First-principles data

At the MACE-MPA-0 (machine-learned potential) level, Bi3O16SbV4 (P2) (remark: doubtful: the cell and its end members may not have kept one structure) shows an energy of mixing ΔE_mix (reference states: BiVO4 and SbVO4, both in space group Pbcn) of -1.367 meV atom⁻¹.